Computed values

When KMnO₈Sn₃ (space group Cm, No. 8) is calculated with r2SCAN+U, the mass density is 5.61 g/cc and the energy relative to competing phases is 26 meV/atom.